Calculated properties

Compound  Space group  Case  Functional  Remark  Result
amorphous In-Ga-Zn oxide (In:Ga:Zn = 10:1:1)  -  O atom (bonded to 3 In; 2.82 Å from the defect) at an O vacancy (charge +2; the missing O was bonded to 3 In and 1 Ga; nearest metals Ga at 2.2 Å, In at 2.3 Å, In at 2.8 Å and Ga at 3.9 Å)  LAK on r2SCAN geometries  such values missed their lab check; a learned potential made the glass; includes a lasting rearrangement of the glass  ¹⁷O QCC (C_Q) -4.50 MHz
α-cristobalite SiO2(101) with a single-silanol density of 4.9 nm⁻²  -  band of the Hf-O stretch of O bonded to Ge and Hf (mixed with the Ge-O stretch of O bonded to Ge and Hf; one mode per cell) at the reacting site after the step Ge-O-H* + HfCl4 → Ge-O-HfCl3* + HCl (earlier: GeCl4 binds at O-H and loses Cl as HCl, then H2O replaces the grafted group's Cl with OH, releasing HCl (three times)), slab model with a cell area of 1.6 nm²  r2SCAN+rVV10  such values missed their lab check in r2SCAN+rVV10; the product may have lower forms  harmonic vibrational wavenumber ν̃ 538 cm-1; ω_harm (D in place of H) 539 cm-1
NaCl  Fm-3m  (111)[11-2] shear loading, all other σ_ij = 0  RPBE  past the first instability in r2SCAN  τ_true at shear strain γ = 26.2% 2.70 GPa; τ_true at shear strain γ = 27.1% 2.74 GPa; τ_true at shear strain γ = 28% 2.77 GPa; τ_true at shear strain γ = 28.9% 2.81 GPa; τ_true at shear strain γ = 29.8% 2.84 GPa; τ_true at shear strain γ = 30.6% 2.87 GPa
Mg₁ on H-passivated diamond(111) (one H per top C atom)  -  -  GGA-PBEsol  the same calculation in r2SCAN+rVV10 missed its lab check on barriers; a barrier under about 0.01 eV isn't resolved  hopping diffusion barrier E_hop along the lowest-barrier direction 0.000 eV
A-La2O3  -  Zr at the La position next to an O interstitial, global-minimum configuration found for each charge state  r²SCAN  not checked against measurements  min eig(P_ij), elastic dipole tensor, q = -1, E_F − E_VBM = 0 (positive for expansion) 2.0 eV; median eigenvalue of P_ij for q = -1 and E_F = E_v (positive = lattice expansion) 2.0 eV; maximum principal elastic dipole, charge -1, E_F − E_VBM = 0 (positive for expansion) 7.4 eV
W substituting for Ni at the Σ5 (210)[001] symmetric tilt grain boundary in CsCl-type NiAl  -  1.36 solute atoms per nm²  r²SCAN  not checked against measurements  lowest segregation energy relative to the same kind of site in bulk NiAl (negative if bound) -0.36 eV
GaN(0001), with NH2 on three in four of the top Ga atoms and NH3 on the rest, after adsorbing 1.9 HF per nm²  -  1.05 nm² cell  rev-vdW-DF2//r2SCAN+rVV10  the polar slab has an unscreened field  E_vac(modified) − E_vac(unmodified), each relative to the potential deep in the slab -0.28 eV
Si(100)-(2×1):H with one H bonded to each Si of every dimer  -  band of the C-C stretch of CH3 bonded to C (mixed with the rock of CH3 bonded to C; the 2nd highest in wavenumber of 3 such; one mode per cell) at the reacting site after the step Si-H* + Mo(NtBu)2(NMe2)2 → Si-Mo(NtBu)2(NMe2)* + HNMe2, slab model with a cell area of 1.2 nm²  GGA-PBEsol  the product may have lower forms  harmonic vibrational wavenumber ν̃ 895 cm-1
amorphous In-Ga-Zn oxide (In:Ga:Zn = 5:1:6)  -  Zn atom (with a share of the trapped electrons; neighbours O at 1.93, 2.02 and 2.14 Å; nearest metal Zn at 2.36 Å; 4.3 Å from the defect) at interstitial H (charge -1; as a hydroxyl; nearest metals Zn at 2.3 Å, In at 2.5 Å, Ga at 2.8 Å, In at 3.0 Å and Zn at 3.2 Å)  r²SCAN  such values missed their lab check; a learned potential made the glass; it may ionize in a larger cell; metals trap two of the electrons, and in HSE06 such forms are almost never as stable as charge +1; includes a lasting rearrangement of the glass  nuclear quadrupole coupling constant C_Q of ⁶⁷Zn -19.9 MHz; EFG asymmetry parameter η 0.88
2H-AlN  -  B at the Al position next to an Al-site vacancy, charge -3, C1 symmetry, atom: the defect's B, with 4 N as neighbours  r²SCAN  the structure may be metastable in r2SCAN  Einstein wavenumber ν̃_E in the stiffest direction with the remaining atoms held fixed 776 cm-1; middle principal Einstein frequency of the atom with the rest of the lattice held fixed 556 cm-1; Einstein-oscillator wavenumber ν̃_E for one atom vibrating along its axis of smallest force constant in an otherwise rigid lattice 496 cm-1
SiHI2 adsorbed on Si-terminated IrSi(011) (axes b < a < c) precovered with 7.6 Si per nm²  -  1.57 nm² cell  rev-vdW-DF2  -  net QTAIM charge on the adsorbate -0.53 e; adsorption-induced work function change -0.14 eV; maximum harmonic vibrational wavenumber of the adsorbate 2133 cm-1
diamond (space group Fd-3m) doped with 1.56 at.% substitutional gallium on carbon sites (2.8×10²¹ atoms/cm³)  -  neutral dopants arranged periodically, fixed undoped r2SCAN cell, without spin-orbit interaction  HSE06 on r2SCAN geometries  not checked against measurements; its carriers are neither clearly free nor bound; the valence band edge is ill-defined  calculated mean energy of the in-gap dopant band (minority spin, VBM = 0) 0.48 eV; calculated bottom of the dopant-induced minority-spin band in the bandgap, referenced to the top of the valence band 0.23 eV; calculated energy above E_v of the top of the minority-spin impurity band in the band gap 0.91 eV; occupation of the minority-spin impurity band in the band gap 57 %; percentage gallium character of the dopant-induced in-gap band in the minority spin channel 22 %; combined contribution of the sites adjacent to the Ga dopant to the spin-minority defect band in the gap 31 %